Calculated properties

DFT-PBEsol gives the band of the rock of SiH3 bonded to O (2 modes per cell) at the reacting site before the step O-H* + O-SiH3* → (O)2SiH2* + H2 (earlier: SiH3(NiPr2) binds at O-H and loses NiPr2 as HNiPr2) on amorphous InGaZnO4 with 6.9 OH/nm² (1.2 nm² cell) (remark: not checked against measurements; one small patch, and a learned potential made the glass; rough, from few k-points) an IR intensity per cell summed over both in-plane directions of 70 km/mol.
transition-state theory on r2SCAN+rVV10 with PBEsol's prefactor predicts that one In adatom at the triangular-microfaceted B step of the Pt(111) surface (remark: this method missed its lab check on barriers; the slab's magnetism may be an artefact; the prefactor is assumed, and may be tenfold off) has an exchange-mediated step-descent rate per path, 25 °C of 0.18 s⁻¹, an exchange-mediated step-descent rate per path, 100 °C of 69 s⁻¹, an exchange-mediated step-descent rate per path, 250 °C of 63000 s⁻¹ and an exchange-mediated step-descent rate per path, 400 °C of 2.7e+06 s⁻¹.
DFT-HSE06 predicts that Al-site Er in rhombohedral perovskite LaAlO3 has a most positive stable charge of 1 e and a q_min (lowest stable charge state) of 0.00 e.
r2SCAN-D4//ωB97X-D3(BJ) gives the vapor-phase protolysis RuOF4 + HN(CH3)2 -> RuO(N(CH3)2)F3 + HF (remark: the same calculation in ωB97M-V missed its lab check on activation energies) a singlet TS enthalpy relative to isolated reactants (T = 298 K) of -74.6 kJ/mol.
rev-vdW-DF2 gives the reaction SiH3CH3* → SiH2CH3* + H* on Si-terminated Mo3Si(110) precovered with 8.9 Cl per nm² (1.35 nm² cell) (remark: not checked against measurements; the layer rearranges into a higher form than its reference, and a lower one may exist) an energy change of the surface reaction, each species adsorbed on its own of 0.47 eV.
RPBE//rev-vdW-DF2 predicts that Co(tmeda)Cl2* + SiH3* → Co(tmeda)Cl* + SiH3Cl* on Si-terminated CoSi2(111) (tmeda: tetramethylethylenediamine) (remark: this method puts whole depositions too far uphill) has an energy change of the surface reaction, each species adsorbed on its own of 0.05 eV.
HISS gives W on Si's site near the interface of SiO2 on Si(001) (model 3) (1.4 Å into the amorphous SiO2 from interface 2, at a site bonded to 4 O, Fermi level at the VBM of Si, against bcc W and Si) (remark: one site in one model; a hybrid's energy for a metal is a doubtful reference; not checked against measurements) a ΔE_f, charge state +1 of 4.81 eV and a ΔE_f, charge state 0 of 5.18 eV.
DFT-HSE06 predicts that the F–Zr complex (F_O–Zr_Hf) in monoclinic HfO2 [P21/c] (charge 0, spin 1/2, on the O site with 3 Hf at a mean 2.08 Å, about C1 symmetry, nucleus: Zr with 6 O at 2.13 to 2.27 Å and 1 F at 2.22 Å, part of the defect and with the most spin) (remark: not checked against measurements; the sign means little, as η is near 1) has a ⁹¹Zr quadrupole coupling constant C_Q of -35.3 MHz and a nuclear quadrupole coupling asymmetry η of 0.94.
HSE06//r2SCAN+rVV10 gives a rearranged form of amorphous SiO2 with OH, after adsorbing 1.4 HF per nm² (1.45 nm² cell) (remark: a rebuilt layer, which a real surface needn't reach; one patch of a glass that a learned potential made) a ΔE_vac vs. the unmodified surface (referenced to the potential deep in the slab) of 0.77 eV.
DFT-r2SCAN predicts that a Zn atom (bonded to 5 O; to 4 O without the defect; 2.53 Å from the defect) at interstitial H (charge +1; as a hydroxyl; nearest metals Zn at 2.4 Å, Zn at 2.4 Å, Zn at 2.5 Å, Zn at 2.7 Å and In at 2.7 Å) in amorphous In-Ga-Zn-O (In:Ga:Zn = 1:1:4) (remark: not checked against measurements; a learned potential made the glass; without the cell's charged background, about 0.2 eV higher per unit of positive charge; with the core hole its sign may differ) has a Zn 1s binding energy shift without final-state effects, relative to the Zn average in the defect-free film of 0.01 eV and an initial-state Zn 1s core-level binding energy shift relative to the same atom in the defect-free structure of 0.00 eV.
LAK on r2SCAN geometries gives a Ga atom (bonded to 4 O at 1.79 to 1.87 Å) in Ga2O3 in the amorphous state (defect-free, quenched sample 8) (remark: such values missed their lab check; a learned potential made the glass) a ⁷¹Ga quadrupolar coupling constant C_Q of 25.3 MHz.
DFT (LDA) gives In/F co-doped SrZrO3 perovskite (1 In replacing Zr and 1 F replacing O per 8 f.u.) (lowest arrangement found, stress-free, space group P1, pseudocubic axes a ≤ b ≤ c, single domain at 0 K and fixed strain) (remark: not checked against measurements) an effective dielectric constant along the c axis over a ±1 MV/cm field range of 31.9, a P_ind (1 MV/cm, c axis, stiffer polarity) of 2.72 μC/cm², a W_st at 1 MV/cm (along c, stiffer sense) of 1.36 J/cm³, an induced polarization at 1 MV/cm in the softer direction along the c axis of 2.75 μC/cm² and a c-axis energy storage density (ESD) at 1 MV/cm for the softer polarity of 1.38 J/cm³.
CCSD(T) with measured sublimation enthalpies predicts that the reaction WF6(g) + 3/2 SiH2Cl2(g) → W(s) + 3/2 SiF4(g) + 3 HCl(g) has a ΔH_rxn(298 K) of -4.12 eV.
HISS gives Sc on Si's site next to a vacancy of C in 4H-SiC [P63mc] (on the hexagonal site of C and the quasi-cubic site of Si, net spin 0 μB at charge +1 and 1 μB at charge 0) (remark: from an extrapolated curve; such barriers missed their lab check, and real ones can be far lower) a height of the crossing point above the initial-state minimum in the configuration coordinate diagram, electron capture at q = +1 of 1.03 eV.
r2SCAN+rVV10 on rev-vdW-DF2 geometries gives an ordered monolayer of the phosphonic acid C12H27O3P (R-PO(OH)2 → RPO3H* + H*, R = dodecyl, H* on a surface anion) on bare tetragonal SrTiO3(001), SrO-ended (remark: this kind of calculation missed its lab check; at one density or more, protons moved, so the layer isn't quite the equation's product; at one density or more, includes a rearrangement of the surface) a coverage Γ of lowest E per molecule (tested at 2.2, 3.3 and 4.95) of 2.20 molecules/nm².
PBEsol at r2SCAN's lattice gives Cu on Zn's site next to S on O's site in wurtzite ZnO [P63mc] (charge +2, C1 symmetry, local vibrational mode: the 3rd highest of 3 found about its light atoms, mostly of atoms other than the defect's S, in a phonon gap) (remark: its lab check passed, but had no case like this) a harmonic vibrational frequency of 278 cm⁻¹.